Computed values

Formula & Symmetry & Functional & Remark & Directionally averaged hole effective mass (harmonic mean) [m_e] \\
\hline
MgAg$_{2}$ZrSe$_{4}$ & No. 121 & LAK & - & 1.692 \\
GeSn2S5Se & P3m1 & rVV10 & doubtful: two programs disagree under rVV10 & 0.868 \\
SrSbAsO$_{6}$ & No. 149 & LAK & doubtful & 4.155 \\
Pt4S7Te & R3m & GGA-PBEsol & doubtful & 1.234 \\
TlCdSbCl6 & P312 & r²SCAN & - & 1.750 \\
Ag$_{2}$CuAsS$_{4}$ & No. 82 & mTASK & - & 0.944 \\
MgSn$_{2}$S$_{3}$ & No. 139 & GGA-PBEsol & doubtful: the gap is so narrow that the bands may be inverted & 0.114 \\
SrInGaSe4 & I222 & rMS-RPBEl & - & 0.821 \\
CdZn2SeTe2 & I-4m2 & TASK & - & 0.292 \\
Zn2HfO4 & Cmmm & GGA-PBEsol & doubtful & 1.667 \\
BiSbO4 & P1 & AM05 & doubtful & 3.629 \\
CsCa$_{4}$P$_{2}$As & No. 123 & r²SCAN & - & 0.590 \\